{"formula": "Sr4LaMn5O15", "sg": "C2/m", "xc": "r2SCAN+U", "mean electron mass [m_e]": 0.20}
{"formula": "Mg8IrIn2", "sg": "Immm", "xc": "r2SCAN", "energy of formation [eV/atom]": -0.2}
{"formula": "KCaCdBr5", "sg": "C2/c", "xc": "r2SCAN+rVV10", "energy of formation [eV/atom]": -1.7}
{"formula": "AcCuPu2N4", "sg": "Cmcm", "xc": "r2SCAN", "magnetisation [T]": 0.78, "spin polarisation at Fermi level [%]": 100}
{"formula": "Rh5AgZn6", "sg": "Immm", "xc": "r2SCAN", "mean Bader basin volume (Rh) [Å³]": 16.5, "mean Bader basin volume (Ag) [Å³]": 15.7, "mean Bader basin volume (Zn) [Å³]": 10.8}
{"formula": "ordered Ba0.8Ca0.2H2", "sg": "R-3m", "xc": "r2SCAN", "hole mass (in the ab plane) [m_e]": 0.57, "hole mass (along c) [m_e]": 1.9}
{"formula": "Ca2ZnSnO5", "sg": "Cmc2_1", "xc": "r2SCAN shifted to the HSE06 gap", "onset of direct absorption at 1 per μm [eV]": 3.86, "computed onset above band gap [eV]": 0.14, "onset of direct absorption at 10 per μm [eV]": 5.28, "direct absorption at 589 nm [per μm]": 0.00, "efficiency of an ideal solar cell 0.5 μm thick by direct absorption [%]": 0.3}
{"formula": "TiNi2Al3", "sg": "P4/mmm", "xc": "r2SCAN", "mean Bader basin volume (Ti) [Å³]": 13.0, "mean Bader basin volume (Ni) [Å³]": 18.4, "mean Bader basin volume (Al) [Å³]": 9.7}
{"formula": "ScHf2Rh", "sg": "Immm", "xc": "r2SCAN", "nearest neighbours (Hf–Rh) [Å]": 2.70, "nearest neighbours (Sc–Rh) [Å]": 2.94}
{"formula": "SrSnF6", "sg": "R-3m", "xc": "r2SCAN", "volume [Å³/atom]": 14}
{"formula": "NiV2F12", "sg": "P-1", "xc": "HSE06", "sizes of the largest moments within atomic spheres (Ni) [μB]": 1.76}
{"formula": "Sr8CaCu4Re3O24", "sg": "Pm-3m", "xc": "r2SCAN", "nearest neighbours (Re–O) [Å]": 1.83, "nearest neighbours (Cu–O) [Å]": 1.96, "nearest neighbours (Ca–O) [Å]": 2.16, "nearest neighbours (Sr–O) [Å]": 2.62}